When Be2S5Zn3 (R3m) (using the Be2Zn3Se5 cell parameters) is calculated with MN12-SX, the calculated band gap is 3.1 eV.
When Ag2BaSbSi (I4mm) (using the BaAg2GeSi cell parameters) is calculated with HSE06 hybrid DFT, the calculated band gap is 0.0 eV.
When InGa3PSb3 (P3m1) is calculated with r2SCAN meta-GGA, the calculated band gap is 0.0 eV.
We ran HSEsol on ordered Sn0.6Ge0.4 (Cm) (shear strain of +1.2% between the [100] and [010] directions) and found that its calculated band gap is 0.0 eV.
We ran Hartree-Fock on Ga2S3 (Cm) and found that its calculated band gap is 9.3 eV. Experimentally, Ga2S3 (α, monoclinic, Cc) has an optical gap of 3.44 eV.
We ran DFT-LDA on C4S6 (P2_1/c) (1.5 GPa) and found that its calculated band gap is 1.2 eV.
We ran r2SCAN meta-GGA on Ge3H3O6Sc (R3m) and found that its calculated band gap is 2.2 eV.
We ran HSE06 hybrid DFT on Ge2Pt2Zn (P-3m1) (2 GPa) and found that its calculated band gap is 0.0 eV.
When CuIr3Si4Ti2 (P-4m2) (using the Zr2Ir3CuSi4 cell parameters) is calculated with HSE06 hybrid DFT, the calculated band gap is 0.0 eV.
When ordered KSnAs0.5Sb0.25P0.25 (Cm) is calculated with HSE06 hybrid DFT, the calculated band gap is 0.9 eV.
When ScHfNO2 (I212121) (+2% biaxial strain in the (001) plane, other dimensions held) is calculated with DFT (PBEsol), the calculated band gap is 2.1 eV.
When H8SnSr2 (C2/m) ((001)-plane biaxial strain: -2%) is calculated with DD-r²SCANH, the calculated band gap is 4.2 eV.
When IrPTa (Pnma) is calculated with HSE06 hybrid DFT, the calculated band gap is 0.0 eV.
We ran DD-r²SCANH on CaO8PbY4 (F-43m) and found that its calculated band gap is 5.1 eV.
When Co4Ge2Ni (R-3m) ((0001)-plane biaxial strain: +1.5%) is calculated with HISS, the calculated band gap is 0.0 eV.
We ran DFT (PBEsol) on AgRu5W4 (C2/m) and found that its calculated band gap is 0.0 eV.
We ran HSE06 hybrid DFT on LiNbWO6 (P-421m) and found that its calculated band gap is 4.0 eV.
We ran HSE06 hybrid DFT on Al3In2Sb7Tl2 (R3m) and found that its calculated band gap is 0.0 eV.
We ran HSE06 hybrid DFT on As2BaZr (P6_3/mmc) and found that its calculated band gap is 0.0 eV.
When As4BiSb3Te4 (Cm) (using the BiSb3As4Se4 cell parameters) is calculated with HSE06+D3(BJ), the calculated band gap is 0.0 eV.
We ran HSE06+D3(BJ) on MoO2 (R3m) and found that its calculated band gap is 1.1 eV.
When CN2Na2 (C2/m) is calculated with DFT (PBEsol), the calculated band gap is 3.1 eV.
When C2H8ZnN2O4Te2 (P21/c) (at 8 GPa) is calculated with r²SCAN+rVV10, the calculated band gap is 2.3 eV.
When Co4Nb2PtW (Pmmm) is calculated with rev-vdW-DF2, the calculated band gap is 0.0 eV.